Calculated properties

We ran HSE06 ΔSCF on r2SCAN+rVV10 geometries on a Cl atom (bonded to Ga, and to Hf of the surface) of intact adsorbed GaCl3 on amorphous HfO2 with 6.7 OH per nm² (coverage 0.84 per nm²) (remark: its lab check passed, but had no case like this; one small patch, and a learned potential made the glass; a bond of the surface opens) and found that its binding energy Eb of the chlorine 2p3/2 level with respect to the vacuum level of the surface without adsorbates (calibrated to one measured line) is 203.70 eV. We ran r2SCAN molecular dynamics on the recoil ejection of N from the surface of initially bare Cu(110), then modified (added N: 11.2 per nm²) (kick along the outward normal to the N atom, which has 4 N-Cu bonds to the surface and is outermost, 0.72 nm² cell at 0 K, one trajectory after a recoil of 6.331 eV) and found that its ΔE_pot(t = 82.36 fs) is 5.53 eV. We ran binary-encounter-Bethe (BEB) theory on G0W0 levels//ωB97X-D3(BJ) on gaseous GaF3(C2H4) (name: (ethylene)trifluorogallium) (remark: not checked against measurements) and found that its total cross section for ionization by electron impact at 200 eV is 9.88 Å², its total cross section for ionization by electron impact at 500 eV is 6.53 Å² and its total cross section for ionization by electron impact at 1000 eV is 4.19 Å². We ran RPBE on BaF2 in Fm-3m, #225 (fluorite structure, uniaxial tension along [111], all other stress components relaxed) (remark: not checked against measurements) and found that its nominal tensile strain at the stress maximum is 12.5 %. When the Cl–Zr complex (Cl_O–Zr_Al) in corundum (Al2O3) (most favourable atomic arrangement for each defect charge) is calculated with DD-r2SCAN (remark: the spin is unsure; not checked against measurements), the charge-state transition level (0/+1) referenced to the VBM is 7.79 eV, the d(ET − EV)/dp, +1/0 level is 13 meV/GPa and the rate of change with pressure of EC − ET for the (+1/0) level is 37 meV/GPa. We ran r2SCAN+rVV10 on an MFM capacitor at V = 0 (film: Pca21 ZrO2 (001), both electrodes: Al (110)) (8 cation planes thick, fcc Al strained to fit the film, abrupt single-domain model, polarization counted from cubic fluorite, polarized from bottom to top, with one O moved from the film's outermost layer into the electrode at the top interface, one per 80 Å², neutral cell, planes counted from the interface that the polarization points away from) (remark: not checked against measurements; the electrode is strained by up to 6.5%; an electrode reconstructed) and found that its mean net Bader charge on the cations of cation layer 1 is 2.50 e, its mean net Bader charge on the cations of cation layer 2 is 2.68 e, its mean net Bader charge on the cations of cation layer 3 is 2.68 e, its mean net Bader charge on the cations of cation layer 4 is 2.68 e, its mean net Bader charge on the cations of cation layer 5 is 2.68 e and its mean net Bader charge on the cations of cation layer 6 is 2.68 e. When adsorbed WF6 on tetragonal WSi2(112) (Si termination, 18.5 W/nm² preadsorbed) (A = 1.24 nm²) is calculated with optB88-vdW//rev-vdW-DF2 (remark: the same calculation in rev-vdW-DF2 missed its lab check on clean surfaces; an adsorbed state may be short-lived; it may split as it lands; the layer is metastable; it binds differently on the clean surface), the adsorption energy penalty vs. the clean surface (positive = weaker binding) is -3.55 eV. When an In atom (bonded to 5 O; 3.93 Å from the defect) at interstitial H (charge -1; as a hydroxyl; nearest metals Zn at 2.5 Å, Zn at 2.6 Å, Zn at 2.6 Å, In at 2.7 Å and In at 2.8 Å) in In-Zn-O in the amorphous phase (In:Zn at. ratio 2:1) is calculated with r²SCAN (remark: not checked against measurements; a learned potential made the glass; it may ionize in a larger cell; metals trap two of the electrons, and in HSE06 such forms are almost never as stable as charge +1; without the cell's charged background, about 0.2 eV higher per unit of positive charge; with the core hole its sign may differ), the initial-state contribution to the In 1s binding energy shift from the average over In atoms in the defect-free film is 0.31 eV and the initial-state In 1s core-level binding energy shift relative to the same atom in the defect-free structure is 0.00 eV. We ran r2SCAN+rVV10 on a wurtzite Ga0.67Sc0.33N(0001) capacitor with Hf(0001) electrodes under short-circuit boundary conditions (8 cation planes thick, ordered alloy with zigzag chains of the rarer cation, hcp Hf strained to fit the film, single domain, at the interface that the polarization points toward) (remark: not checked against measurements; an interface reacted; the film reconstructed here) and found that its surface density of contacts between the film's N and the electrode's Hf is 42.3 per nm², its minimum N(film)–Hf(electrode) interatomic distance d_min is 2.05 Å, its mean contact distance d(N_film–Hf_electrode) is 2.10 Å, its surface density of contacts between the film's Ga and the electrode's Hf is 28.2 per nm², its minimum Ga(film)–Hf(electrode) interatomic distance d_min is 2.83 Å and its mean contact distance d(Ga_film–Hf_electrode) is 3.10 Å. When the gas-phase dissociation VCl3(OSiMe3) → VCl2(OSiMe3) + Cl is calculated with ωB97M-V//ωB97X-D3(BJ) (remark: not checked against measurements), the D_0 is 3.00 eV. We ran RPBE-D3(0) on r2SCAN+rVV10 geometries on single Si atom on free-standing graphene, V6 vacancy (one missing hexagon) (at its landing site) (remark: the spin state depends on the k-mesh) and found that its net spin magnetisation is 0.00 μ_B, its largest absolute site moment pointing against the main moment, in its PAW sphere is 0.52 μ_B and its largest on-site moment in the PAW sphere, magnitude is 0.53 μ_B. We ran HSE on the N_2O≡Si• dangling bond with added F, near the Si2N2O/Si(001) interface (3.5 Å into the a-Si2N2O from interface 1) (remark: one site in one model; the site was built around H, so may be tight; a lower structure may be missing; not checked against measurements) and found that its reaction energy ΔE for passivation with a reservoir of F2 molecules (Fermi level in the middle of the silicon band gap, negative when exothermic) is -5.82 eV and its defect passivation energy with HF as the reactant and 1/2 H2 as the byproduct (Fermi energy at the center of the silicon bandgap, negative if exothermic) is -2.91 eV. When Al on Sn's site next to Zn on Sn's site in rutile SnO2 in P42/mnm (charge -2, spin 1/2, about Cs symmetry, nucleus: Sn with 6 O at 2.02 to 2.09 Å, 4.8 Å from the atom with the most spin) is calculated with HSE, the Voronoi atomic spin population ρ is -0.001 electrons. We ran HSE on the Mg–S complex (Mg_Si–S_O) in quartz (SiO2) in P3_221, #154 (charge +1, spin 1/2, about C1 symmetry, nucleus: O with 1 S at 1.59 Å and 1 Si at 1.72 Å, 1.59 Å from the atom with the most spin) (remark: this charge is never the stable one) and found that its integrated p spin density inside the atomic PAW sphere is 0.107 electrons. We ran rev-vdW-DF2 on the reaction SiH2SiH2* → 2 SiH2* on Si-terminated Mo3Si(110) precovered with 5.9 O per nm² (1.35 nm² cell) (remark: this method missed its lab check on clean surfaces' barriers; an adsorbate has partly split; the saddle has no imaginary mode on a rigid slab; the layer rearranges into a higher form than its reference, and a lower one may exist) and found that its forward activation barrier from the adsorbed reactant is 0.34 eV. When the Mg–Mn complex (Mg_Ga–Mn_Ga) in GaN (charge +1, spin 1, about Cs symmetry, nucleus: Ga with 4 N at 1.89 to 2.06 Å, 3.24 Å from the atom with the most spin, mean of 2 alike) is calculated with HSE, the nuclear quadrupole coupling constant (NQCC) of gallium-69 is 31.3 MHz, the electric field gradient asymmetry parameter is 0.45, the Voronoi atomic spin population ρ is 0.007 electrons, the net s-electron spin within the atom's projector augmented-wave sphere is 0.003 electrons, the integrated p spin density inside the atomic PAW sphere is 0.006 electrons and the integrated d spin density inside the atomic PAW sphere is -0.001 electrons. We ran LDA on r2SCAN+rVV10 geometries on a shorted metal-ferroelectric-metal structure of Pca2_1 Hf0.5Zr0.5O2(001) with O-terminated IrO2(100) as top and bottom electrodes (8 cation planes thick, ordered alloy, rutile IrO2 strained to fit the film, abrupt single-domain model, polarization counted from cubic fluorite, with 1/2 O removed for each outermost cation at its top interface, polarized away from the top interface) (remark: the same calculation in HSE06 missed its lab check) and found that its conduction-band offset from the electrode Fermi level (P away from the interface) is 1.98 eV, its electron SBH at the interface on the head side of the polarization vector is 1.05 eV, its hole barrier height for polarization directed away from the interface is 1.99 eV and its p-type Schottky barrier with polarisation pointing towards the interface is 2.91 eV. When a surface Al atom (bonded to H and 3 N; 0.1 Å above the adsorbate-free surface's top heavy atom; one of 2 alike) beside reacted trisilylamine (split into H7NSi3 (on N) and 2 × H (on Al)) on bare AlN(10-10) (coverage 1.08 per nm²) is calculated with r2SCAN on r2SCAN+rVV10 geometries (remark: other products may be lower), the ground-state QTAIM charge of Al is 2.36 e and the atoms-in-molecules (AIM) charge on Al with the core vacancy present and its charge counted is 2.53 e. We ran binary-encounter-Bethe (BEB) theory on G0W0 levels//ωB97X-D3(BJ) on gaseous TaMeCl2 (name: dichloro(methyl)tantalum) (remark: not checked against measurements; a ground state's spin is unsure) and found that its maximum of the total ionization cross section σ_ion(E) for electron collisions is 15.7 Å² and its electron energy E_max at peak ionization cross section is 66 eV. We ran r²SCAN on LiF in Fm-3m (in tension along [110], other stresses relaxed) (remark: past the first instability in r2SCAN) and found that its energy relative to the unstrained structure at 30% tensile strain is 156.3 meV/atom, its energy relative to the unstrained structure at 32.5% tensile strain is 173.5 meV/atom and its energy relative to the unstrained structure at 35% tensile strain is 190.4 meV/atom. We ran r²SCAN on N on O's site near the interface of amorphous Al2O3 on β-Ga2O3(-201) (3.3 Å into the β-Ga2O3 from interface 1) (remark: one site in one model; the same calculation in HSE06 missed its lab check) and found that its (+2/0) charge transition level above the VBM of β-Ga2O3 is 0.74 eV and its (0/-1) charge transition level above the VBM of β-Ga2O3 is 1.95 eV. When TiO2 in P4_2/mnm, #136 (rutile type, tensile loading in the [100] direction, transverse and shear stresses relaxed) is calculated with r²SCAN (remark: past the first instability in r2SCAN), the true stress at 17.5% tensile strain is 27.6 GPa, the true stress at 20% tensile strain is 30.0 GPa, the true stress at 22.5% tensile strain is 31.8 GPa, the true stress at 25% tensile strain is 32.6 GPa, the true stress at 27.5% tensile strain is 33.2 GPa and the true stress at 30% tensile strain is 33.1 GPa. We ran r2SCAN ΔSCF on HSE06 geometries on an O atom (bonded to 1 Ga at 1.80 Å and 2 Zn at 1.91 to 2.00 Å; 0.8 Å from the defect's centre; 2.6 Å into the amorphous InGaZn4O7 from the interface) at an O vacancy (charge +2; 2.0 Å into the amorphous InGaZn4O7 from the interface) in a stack of a-HfO2-coated a-InGaZn4O7 (remark: atoms' shifts narrowly missed their lab check; one small model of the interface; includes a wider rearrangement of the stack; atoms move off their sites) and found that its O 1s chemical shift from the average binding energy in the bulk-like region of the amorphous InGaZn4O7 in the absence of the defect is 0.68 eV. We ran GGA-PBEsol on the band of the skeletal bend at CH bonded to two C and Hf (mixed with the bend of CH bonded to two C and Hf; skeletal bend at Hf bonded to five C, two N and two Si; the higher in wavenumber of 2 such; one mode per cell) at the reacting site after the step HfCp(NMe2)3 → Hf(C5H5)(NMe2)2* + NMe2* on bare Si(100), with buckled dimers (p(2×2)) (1.2 nm² cell) (remark: the product may have lower forms) and found that its harm. freq. is 829 1/cm.